{"compound": "cyclo[CH(O)CHCHCHCHCH]_ads → cyclo[CCHCH(O)CHCHCH]_ads + H_ads at the iridium (111) surface", "method": "harmonic transition-state theory on RPBE//rev-vdW-DF2", "log10 of the forward rate constant in s⁻¹ (200 °C)": 3.5, "log10 of the forward rate constant in s⁻¹ (300 °C)": 5.3, "log10 of the forward rate constant in s⁻¹ (400 °C)": 6.5, "log10 of the backward rate constant in s⁻¹ (300 °C, per site at unit coverages)": 8.9}
{"compound": "the aqueous conversion of [SiO(C2H2O3)(OH)2]²⁻ (tetrahedral, singlet, ligand bound by 1 alcohol O) to [Si(C2H2O3)(OH)4]²⁻ (trigonal bipyramidal, singlet, ligand bound by 1 alcohol O)", "system": "balanced by liquid water; ligand, in any protonation state: glycolate", "method": "PBE0-D3(BJ)/SMD//B3LYP-D4 with no outer waters", "remark": "not checked against measurements", "standard Gibbs energy change at 25 °C [kJ/mol]": 14.6}